1. TiThMgBaO₆ (Pc): DFT-r2SCAN formation energy per atom -3.45 eV/atom
2. ordered Na₂In₀.₅Ga₁.₅BiSb₇ (Pm), (103) face: r²SCAN+rVV10 (remark: may be polar) surface energy σ 0.55 J/m2